{"formula": "Si(111), with one H on each top Si atom", "case": "etch step (*Si)GeH3 + H(g) → *Si• + GeH4(g) (H• breaking the last Ge-Si back bond, from the Ge side), 1.15 nm² cell", "xc": "HSE06-D3(BJ)//r²SCAN+rVV10 with a ωB97M-V cluster correction", "remark": "not checked against measurements", "adsorption energy ΔE_ads of the unreacted species (more negative = more strongly bound) [eV]": 0.08, "E(separated products) − E(separated reactants) [eV]": -0.75, "reaction energy ΔE_r (free reactants to adsorbed products, desorption excluded) [eV]": -0.99, "desorption energy of the gas-phase product [eV]": 0.24}
{"formula": "α-cristobalite SiO2(101) with 4.9 single silanols per nm²", "case": "etch step (*O)3SiF + CH2F2(g) → (*O)2SiF2 + *OCH2F (CH2F2 breaking the Si-O back bond), 1.63 nm² cell", "xc": "HSE06-D3(BJ)//r²SCAN+rVV10", "remark": "not checked against measurements", "adsorption energy E_ads prior to reaction, with negative values for exothermic adsorption [eV]": -0.36, "reaction energy with the separated reactants as the zero of energy [eV]": 0.36}